Compound	Symmetry	Theory	Result
monoclinic C7H8O2	#14	r2SCAN+rVV10	volume 8.3 Å³/atom
tetragonal NpRh2Si2	#139	DFT-r2SCAN	sizes of spin moments (with spin-orbit coupling, Np) 3.45 μB